DFT results

## Y2Co7B3 (P6/mmm)
r²SCAN results
mass density: 7.48 g/cm³

## ZrAg9 (C2/m)
r²SCAN results
absorptive part of the interband relative permittivity at 0.5 eV: 47
absorptive part of the interband relative permittivity at 0.75 eV: 51
absorptive part of the interband relative permittivity at 1 eV: 43
absorptive part of the interband relative permittivity at 1.25 eV: 34
absorptive part of the interband relative permittivity at 1.5 eV: 29
absorptive part of the interband relative permittivity at 2 eV: 23